DFT results

## SnPbGe₃Si₃ in No. 6
HSE results
volume per atom: 24.9 Å³/atom

## KAgTe in P63/mmc
GGA-PBEsol results
formation energy: -0.60 eV per atom

## LaCuGa₆ in No. 123
PET-OMAD-S (machine-learned potential) results
B0: 70 GPa

## Nb₃C₂ in No. 127, at the lattice parameters of Nb₃B₂
GGA-PBEsol results
average distance from each atom to its closest neighbor: 2.317 Å
mean first-shell distance at the C site: 2.311 Å